First-principles data

Calculations on the reaction Al(CH3)* + F* + CH4(g) → Al(CH3)2* + HF(g) at a top Al atom (originally bonded to 4 F and 2 O) on amorphous form of AlOF (1.39 nm² supercell with the surface rebuilt) with r²SCAN+rVV10 (remark: not checked against measurements; a state may be metastable; one site of one small amorphous model) yield a ligand uptake energy (negative = exothermic) of 3.00 eV.
Calculations on the gas-phase reaction Zr(MeCp)2Me(OMe) + NH3 → Zr(MeCp)Me(NH2)(OMe) + MeCpH with transition-state theory on r²SCAN-D4//PBE0-D3(BJ) (remark: not checked against measurements; the barrier from the reactants' complex may be much higher) yield a log10 of the pseudo-first-order rate coefficient (s⁻¹) at 200 °C under 100 Pa of the co-reactant of -11.0, a log10 of the pseudo-first-order rate coefficient (s⁻¹) at 300 °C under 100 Pa of the co-reactant of -8.7 and a log10 of the pseudo-first-order rate coefficient (s⁻¹) at 400 °C under 100 Pa of the co-reactant of -7.0.
With CCSD(T)//ωB97X-D3(BJ), we obtain for the gas-phase dissociation MgH(OiPr) → MgH + OiPr (remark: not checked against measurements) a BDE(0 K) of 4.36 eV.
Calculations on an O atom (neighbours Ga at 1.90 Å (which has 5 O), Zn at 1.98 Å (4 O), Zn at 2.05 Å (4 O), In at 2.19 Å (5 O)) in a-InGaZnO₄ cooled at a rate of 270 × 10¹² K/s (no defects, quench #1) with HSE06 ΔSCF on r²SCAN geometries (remark: not checked against measurements; a learned potential made the glass) yield an O 1s XPS binding energy shift vs. the mean over O atoms in the defect-free film of 0.01 eV.
Calculations on Co(CO)(NO)* → Co(CO)* + NO* on Co/Si-terminated CoSi(100) with harmonic transition-state theory on rev-vdW-DF2 (remark: this method missed its lab check on barriers; an earlier saddle may be higher) yield a log10 k_fwd (s⁻¹) at 200 °C of 4.9, a log10 k_fwd (s⁻¹) at 300 °C of 6.3, a log10 k_fwd (s⁻¹) at 400 °C of 7.3 and a log10 of the reverse rate constant in s⁻¹ at 300 °C, per site at unit coverages of 10.5.
Calculations on CH₃C(CH₂)NH₂(ads) on Cu(111) with optB88-vdW//rev-vdW-DF2 (remark: the same calculation in rev-vdW-DF2 missed its lab check) yield a surface binding energy of the adsorbate, Eb (negative if bound) of -0.91 eV and a formation energy w.r.t. CH₄(g) + NH₃(g) + H₂(g) of 2.31 eV.
Calculations on the reaction O-H* + HfCl4 → O-HfCl3* + HCl at a full inhibitor layer of (dimethylamino)trimethylsilane (bound by SiMe3(NMe2) + H* → SiC3H9* + C2H7N; 3.0 per nm²), less one molecule per cell, on hydroxylated monoclinic ZrO2(-111), with 4.5 bridging OH per nm² (1.33 nm² cell, gas at 10 Pa) with transition-state theory on HSE06-D3(BJ)//r²SCAN+rVV10 (remark: not checked against measurements; with estimated vibrations) yield a log₁₀ of the net reaction rate per surface site (s⁻¹) at 150 °C, side reactions ignored of 3.6, a log₁₀ of the net reaction rate per surface site (s⁻¹) at 250 °C, side reactions ignored of 4.1 and a log₁₀ of the net reaction rate per surface site (s⁻¹) at 350 °C, side reactions ignored of 4.1.
Calculations on an O atom (bonded to 2 Ga and 1 Zn; 3.72 Å from the defect) at an O vacancy (charge 0; the missing O was bonded to 1 In, 1 Ga and 2 Zn; nearest metals Zn at 1.8 Å, Ga at 2.1 Å, In at 2.5 Å, Zn at 2.6 Å and Zn at 2.9 Å) in amorphous multicomponent oxide with In, Ga and Zn cations in a mole ratio of 1:1:2 with r2SCAN meta-GGA (remark: such values missed their lab check; a learned potential made the glass) yield a C_Q(¹⁷O) of 4.35 MHz and an asymmetry ηQ of the quadrupole coupling tensor of 0.43.
With r²SCAN+rVV10, we obtain for polar orthorhombic (Pca21) Hf0.5Zr0.5O2 with Ti on 6.25% of the cation sites ((111) film at +2% biaxial strain, one quasi-random Hf15Zr15Ti2O64 cell, uniform polarization reversal through the tetragonal structure) a mean anion displacement relative to the cations of 0.502 Å and an effective charge of an anion over its travel of -1.94 e.
With r²SCAN-D4//ωB97X-D3(BJ), we obtain for the gas-phase ion-pair formation e⁻ + AgS → Ag⁺ + S⁻ + e⁻ (remark: not checked against measurements) a thermodynamic threshold energy at 0 K of 8.10 eV.
Calculations on a free-standing 2.31 nm thick (100) film of Ir [Fm-3m] (12 atomic layers) with r2SCAN meta-GGA (remark: this method missed its lab check on elements' work functions) yield a workfunction ϕ of 5.65 eV.
With transition-state theory on HSE06-D3(BJ)//r²SCAN+rVV10, we obtain for the reaction C2H5O* + H2O → EtOH + OH* at a full inhibitor layer of ethanol (bound by EtOH + OH* → C2H5O* + H2O; 5.4 per nm²) on amorphous Al₂O₃ with 7.2 OH/nm² (supercell area 1.11 nm², p_gas = 10 Pa) (remark: r2SCAN+rVV10 missed its lab check on layers' densities and losses; one patch of a glass that a learned potential made; the loss may only thin the layer; the reference surface relaxed to a lower form; the slab has a lower form) a log₁₀ of the net reaction rate per surface site (s⁻¹) at 150 °C, side reactions ignored of -0.6, a log₁₀ of the net reaction rate per surface site (s⁻¹) at 250 °C, side reactions ignored of -0.3, a log₁₀ of the net reaction rate per surface site (s⁻¹) at 350 °C, side reactions ignored of -0.1 and a log₁₀ of the net reaction rate per surface site (s⁻¹) at 450 °C, side reactions ignored of 0.0.